Calculated properties

According to harmonic transition-state theory on optB88-vdW//rev-vdW-DF2, the surface step MoOCl4* + SiCl3* → MoOCl3* + SiCl4* on the silicon-terminated (112) face of tetragonal MoSi2 (remark: the same calculation in rev-vdW-DF2 missed its lab check on barriers; the surface itself rearranges; a lower path, on which other bonds change too, may exist; a much lower path may exist; further bonds break past the saddle) has a log10 of the site-normalized forward rate constant in s⁻¹ at unit coverages, 200 °C of -6.4, a log10 of the site-normalized forward rate constant in s⁻¹ at unit coverages, 300 °C of -3.0 and a log10 of the site-normalized forward rate constant in s⁻¹ at unit coverages, 400 °C of -0.6.
According to rev-vdW-DF2//r²SCAN+rVV10, the reaction MoCl5 → MoCl4* + Cl* at a full inhibitor layer of ethanol (bound by EtOH + OH* → C2H5O* + H2O; 5.4 per nm²) on OH-terminated amorphous Al2O3 (7.2 OH nm⁻²) (1.11 nm² supercell) (remark: not checked against measurements; one patch of a glass that a learned potential made; the slab has a lower form) has an energy of the adsorbed products relative to the separated reactants of 0.45 eV.
According to r²SCAN with half a core hole, an O atom (neighbours In at 2.01 Å (which has 5 O), Ga at 2.04 Å (5 O), In at 2.12 Å (6 O), In at 2.20 Å (5 O)) in a-InGaZnO (In:Ga:Zn = 10:1:1) (pristine, quenched model 3, 1 eV broadening, energies calibrated against the measured ZnO peak) (remark: not checked against measurements; a learned potential made the glass) has a X-ray absorption cross-section σ at O K-edge peak 1 of 2 of 0.86 Mb and an oxygen K-edge photoabsorption cross section at peak 2 of 2 of 1.06 Mb.
According to harmonic transition-state theory on optB88-vdW//rev-vdW-DF2, the reaction CH2C(O)CHC(C)O* → CH2C(CH)O* + CCO* on Ru(0001) (remark: the same calculation in rev-vdW-DF2 missed its lab check on barriers) has a log₁₀ of the forward rate constant k_f (s⁻¹) at 200 °C of 5.2, a log₁₀ of the forward rate constant k_f (s⁻¹) at 300 °C of 6.8, a log₁₀ of the forward rate constant k_f (s⁻¹) at 400 °C of 8.0 and a base-10 logarithm of the per-site reverse rate constant in s⁻¹ at 300 °C and unit coverages of 5.4.
At the PBEsol (partly with r²SCAN force constants) + T-matrix and Boltzmann transport level, an iron interstitial (Fe_i) in diamond cubic Si in #227 (neutral defect with 2 unpaired electrons, concentration 1 × 10²⁰ cm⁻³) (remark: the same calculation in r2SCAN missed its lab check; leaves out scattering by the defect's spin or reorientation; from a small supercell, whose images affect the defect strongly) shows a 300 K lattice thermal conductivity with phonon MFPs boundary-limited to 20 nm of 12.2 W/m-K, a 300 K lattice thermal conductivity with phonon MFPs boundary-limited to 100 nm of 23.0 W/m-K and a 300 K lattice thermal conductivity with phonon MFPs boundary-limited to 1000 nm of 38.5 W/m-K.
At the HSE06 on r²SCAN geometries level, an O atom (bonded to 3 In at 2.07 to 2.12 Å) in amorphous In-Ga-Zn oxide (In:Ga:Zn = 2:2:1) (defect-free, quenched sample 2) (remark: such values missed their lab check; a learned potential made the glass) shows a NQCC C_Q for ¹⁷O of 2.86 MHz.
At the r²SCAN+rVV10 level, an unsupported 8-cation-layer (011) slab cleaved from ferroelectric o-ZrO2 (Pca21) (polar c axis, 1×2 supercell, 3 F⁻ adsorbed on the positive surface and as many O replaced by F on the negative surface per 76 Å² cell) (remark: not checked against measurements; it may have no barrier to the lower form; only metastable) shows a bulk-referenced out-of-plane strain between cation planes 1 and 2 (labeled from the face with positive bound polarization charge) of -18.3 %, a bulk-referenced out-of-plane strain between cation planes 2 and 3 (labeled from the face with positive bound polarization charge) of 5.7 %, a bulk-referenced out-of-plane strain between cation planes 3 and 4 (labeled from the face with positive bound polarization charge) of -4.2 %, a bulk-referenced out-of-plane strain between cation planes 4 and 5 (labeled from the face with positive bound polarization charge) of -0.7 %, a bulk-referenced out-of-plane strain between cation planes 5 and 6 (labeled from the face with positive bound polarization charge) of -0.3 % and a bulk-referenced out-of-plane strain between cation planes 6 and 7 (labeled from the face with positive bound polarization charge) of 1.7 %.
At the ωB97M-V//r²SCAN+rVV10 level, the reaction [CHO2]* + Hf(NMe2)4 → NMe2* + [CHO2]Hf(NMe2)3 (Hf(NMe2)4 = tetrakis(dimethylamido)hafnium) at a full inhibitor layer of HCOOH (bound by HCOOH + OH* → CHO2* + H2O; 4.1 per nm²) on OH-terminated amorphous SiO2 (4.1 OH nm⁻²) (1.45 nm² supercell) (remark: not checked against measurements; one patch of a glass that a learned potential made; the slab has a lower form) shows an energy of the adsorbed products relative to the separated reactants of -1.95 eV and a reaction energy between isolated reactants and isolated products of -1.19 eV.
At the transition-state theory on r²SCAN+rVV10 level, the reaction C4H4N* + H2O → pyrrole + OH* at a full inhibitor layer of pyrrole (bound by pyrrole + OH* → C4H4N* + H2O; 3.3 per nm²) on OH-terminated amorphous HfO2 (6.7 OH nm⁻²) (1.19 nm² supercell, gas pressure 10 Pa) (remark: this method missed its lab check on layers' densities and losses; one patch of a glass that a learned potential made) shows an Arrhenius activation energy for desorption of the gaseous product at 250 °C of 0.83 eV, a log10 A (s⁻¹) for desorption of the gaseous product at 250 °C of 16.6 and a log10 of the desorption rate constant of the gaseous product in s⁻¹ at 250 °C of 8.7.
According to r²SCAN+rVV10, rock-salt MgO with 8 Be for Mg in 16 formula units (one quasi-random cell, stress-free, space group P1, pseudocubic axes a ≤ b ≤ c) (remark: not checked against measurements; the rock-salt cell is probably only metastable) has a lattice constant a of 4.083 angstrom, a unit-cell dimension b of 4.084 angstrom, a length of lattice vector c of 4.253 angstrom, a formula-unit volume of 17.69 Å^3 and a largest departure of a unit-cell angle from 90° of 3.4 degrees.
According to r²SCAN+rVV10 on rescaled PBEsol geometries, the step edge parallel to [001] between (110) terraces of W in #229 (non-reconstructed (310) vicinal slab, 1 ML step height, 4.5 Å terrace width) (remark: such dipoles came out smaller than the few measured ones) has a dipole moment per step-edge period μ_step (positive for a work function decrease) of 0.326 D.
At the r²SCAN+rVV10 with PBEsol's Born charges and ε∞ level, the perovskite phase of LaScO3 (coherent (111) film at -2% biaxial strain, one P21/c domain, pseudocubic axes a, b, c from shortest to longest, 0 K, strain held constant) (remark: not checked against measurements) shows a smallest principal value of the zero-frequency dielectric tensor of 25.5, an intermediate principal static relative permittivity of 28.0 and a static dielectric constant ε_s (largest principal component) of 28.3.
At the r²SCAN-D4//ωB97X-D3(BJ) level, the OH⁻ + ZrCl(OH)2 fragmentation channel in DEA to gaseous ZrCl(OH)3 (remark: not checked against measurements) shows a thermodynamic threshold (T = 0 K) of 3.65 eV.
At the dielectric-dependent r²SCAN hybrid on r²SCAN geometries level, interstitial H at the As core of the 30° Shockley partial in GaAs in F-43m (Burgers vector 1/6⟨112⟩, line along ⟨110⟩, glide plane (111), core structure: glide set, with its core atoms paired along the line, one defect per 16.0 Å of line) (remark: the same calculation in r2SCAN missed its lab check in Si; includes the potential of a charged line, which depends on the cell) shows a binding energy to the dislocation (positive = attractive) for a mid-gap Fermi level, charge state -1 at the core and +1 in the bulk of 1.44 eV.
According to rev-vdW-DF2, cyclo[CH(SiI)CHCHCHCH]* on Si-terminated PtSi(011) (lattice axes b < a < c) (remark: some starts fell apart, so it may be short-lived) has a q_ads (Bader) of -0.79 e, an adsorption-induced work function shift Δφ for a surface area of 1.58 nm² per adsorbate of -0.32 eV and a harmonic ν_max of the adsorbate of 3099 1/cm.
At the B2GP-PLYP-D3(BJ)//ωB97X-D3(BJ) level, gaseous nBu (name: butyl radical) (remark: not checked against measurements) shows an ionization energy without geometry relaxation of 8.26 eV and an IE_ad (rearranged cation structure) of 7.04 eV.